TiGeSi (C2/c)
functional: LDA
calculated band gap: 0.0 eV

Si3Ge3N8 (R-3m)
functional: revPBE+D3
calculated band gap: 2.6 eV

t-hafnium dioxide
functional: HSE06@PBE
calculated band gap: 6.5 eV
expt.: HfO2 (amorphous): band gap = 5.7 eV (electron energy loss spectroscopy)

Mg2SSe (P3m1)
functional: HSE06@PBE
calculated band gap: 3.6 eV